* RuIrGeSi (space group P4mm): r2SCAN mean density of states in a window of roughly ±0.2 eV centred on EF 0.417 states/eV per atom, mean Fermi velocity ⟨vF⟩ 5.555 10⁵ m/s, elastic modulus C11 423.9 GPa, elastic modulus C12 118.5 GPa, elastic modulus C13 182.7 GPa, elastic modulus C33 317.6 GPa
* FeCo3 (space group Pmm2): MEAM (force field) atomic volume 11.3 Å³ per atom
* fcc cobalt: PBE net spin moment 1.71 μ_B/atom; vs experiment: saturation moment per atom = 1.8 μB (fcc)
* delta′-NbN (space group P63/mmc): PBEsol (remark: without LO-TO splitting) highest phonon wavenumber at q = 0 (without LO–TO splitting) 664 cm^-1